{"formula": "Y8As4PSe3", "sg": "R-3m, No. 166", "case": "neutral Se vacancy (V_Se), calculated in a cell of 32 atoms", "xc": "r²SCAN", "density of states within about 0.4 eV of the Fermi level [states/eV per atom]": 0.307}
{"formula": "CoPtNi2SiGe", "sg": "Imm2, No. 44", "xc": "r²SCAN", "density of states within about 0.4 eV of the Fermi level [states/eV per atom]": 0.728, "energy of mixing from CoPtNi2Ge2 and CoPtNi2Si2 in the P4mm structure [meV/atom]": 7.073}
{"formula": "TaPt9Cu2", "sg": "P4/mmm, No. 123", "case": "neutral Cu vacancy (V_Cu), calculated in a cell of 24 atoms", "xc": "HSE", "density of states within about 0.4 eV of the Fermi level [states/eV per atom]": 0.644}
{"formula": "IrAg2Zn8", "sg": "Immm, No. 71", "xc": "r2SCAN+D3(BJ)-ATM", "density of states within about 0.4 eV of the Fermi level [states/eV per atom]": 0.240}
{"formula": "TiTaGe", "sg": "I4/mmm, No. 139", "case": "Nb incorporated on the Ta sublattice (Nb_Ta), substituted fraction x = 1/10", "xc": "AM05", "density of states within about 0.4 eV of the Fermi level [states/eV per atom]": 0.632}
{"formula": "Sc4Ge3", "sg": "I-43d, No. 220", "case": "Si incorporated on the Ge sublattice (Si_Ge), substituted fraction x = 1/12", "xc": "DFT-LDA", "remark": "doubtful: the average over energy may be far from the value at the Fermi level itself, and can even change the other way", "density of states within about 0.4 eV of the Fermi level [states/eV per atom]": 0.502}
{"formula": "Ca3Mg2Ga4", "sg": "C2/m, No. 12", "case": "neutral Ga vacancy (V_Ga) (3-fold site), calculated in a cell of 27 atoms", "xc": "HSE", "density of states within about 0.4 eV of the Fermi level [states/eV per atom]": 0.387}
{"formula": "PtPd14Cu", "sg": "Amm2, No. 38", "case": "neutral Pt-on-Pd antisite (Pt_Pd) (site 1 of 7), calculated in a cell of 48 atoms", "xc": "GGA-PBEsol", "density of states within about 0.4 eV of the Fermi level [states/eV per atom]": 1.616}
{"formula": "Sc6Sb3AsSe2", "sg": "C2/m", "case": "neutral Sb-on-Se antisite, 36-atom cell", "xc": "r²SCAN", "density of states within about 0.4 eV of the Fermi level [states/eV per atom]": 0.339}
{"formula": "Ti2MoAu", "sg": "P4/mmm, No. 123", "case": "neutral Mo-on-Ti antisite (Mo_Ti), calculated in a cell of 32 atoms", "xc": "r²SCAN", "density of states within about 0.4 eV of the Fermi level [states/eV per atom]": 0.805}
{"formula": "Y5Ru2Au", "sg": "Fmmm, No. 69", "case": "neutral interstitial Ar atom (Ar_i), calculated in a cell of 32 atoms", "xc": "HSE", "density of states within about 0.4 eV of the Fermi level [states/eV per atom]": 0.594}
{"formula": "Mg3Pd12Al", "sg": "P4/mmm, No. 123", "case": "neutral Pd vacancy (V_Pd) (site 5 of 5), calculated in a cell of 32 atoms", "xc": "mBEEF", "density of states within about 0.4 eV of the Fermi level [states/eV per atom]": 0.747}